First-principles data

## TiO2(101) (anatase), bare, reaction TiCl4 → TiCl3* + Cl* (dissociative adsorption), calculated in a cell of 1.16 square nanometers
transition-state theory on rev-vdW-DF2//r2SCAN+rVV10 results
remark: r2SCAN+rVV10 missed its lab check on barriers
log10 surface reaction rate constant (s⁻¹, from the adsorbed state, 100 °C): 10.6
log10 surface reaction rate constant (s⁻¹, from the adsorbed state, 200 °C): 11.3
log10 surface reaction rate constant (s⁻¹, from the adsorbed state, 300 °C): 11.7
log10 surface reaction rate constant (s⁻¹, from the adsorbed state, 400 °C): 12.0